Within LDA, LaYRu4Si4 (Cmmm) is found to have an E_form of -0.9 eV per atom.
Within r2SCAN, SrAlSi (P-6m2) is found to have an E_form of -0.5 eV per atom.
Ti2CuAl (I4/mmm) was studied in PBE (remark: doubtful: it includes the strain energy of another functional's geometry), where its E_form equals -0.2 eV per atom.
Cu3Al2InO6 (C2/m) was studied in PBE (remark: doubtful: it includes the strain energy of another functional's geometry), where its E_form equals -1.7 eV per atom.
Within PBE, LaRhSi3 (I4mm) is found to have an E_form of -0.8 eV per atom.
Within r2SCAN, InCu2Sn (P-6m2) is found to have an E_form of 0.0 eV per atom.
Zr2NbCN2 (I4mm) was studied in SCAN (remark: doubtful: it includes the strain energy of another functional's geometry), where its E_form equals -1.4 eV per atom.
Within LDA, CaNi2Si2 (I4/mmm) is found to have an E_form of -0.7 eV per atom.
Within PBEsol, MoCoAgCu (F-43m) is found to have an E_form of 0.4 eV per atom.
BaSr3F8 (Pm-3m) was studied in PBEsol, where its E_form equals -3.9 eV per atom.
HfZr3C4 (Pm-3m) was studied in r2SCAN (remark: doubtful: it includes the strain energy of another functional's geometry), where its E_form equals -1.1 eV per atom.
Ti2CAs (R-3m) was studied in AM05, where its E_form equals -0.9 eV per atom.